First-principles data

crystal, case, method, remark, core-level N 1s binding-energy shift (relative to N bonded to H and 2 C in gaseous imidazole) [eV], initial-state part of the N 1s shift (relative to N bonded to H and 2 C in gaseous imidazole) [eV], final-state (screening) part of the N 1s shift (relative to N bonded to H and 2 C in gaseous imidazole) [eV]
"SiO2 (amorphous, dried, strained and exposed Si, free OH: 1.4/nm²)", "N atom (bonded to H and 2 C) of intact adsorbed imidazole, coverage 0.69 per nm²", r2SCAN ΔSCF on r2SCAN+rVV10 geometries, "not checked against measurements; one small patch, and a learned potential made the glass; the surface is metastable, as it has a lower form", 1.80, 2.53, -0.73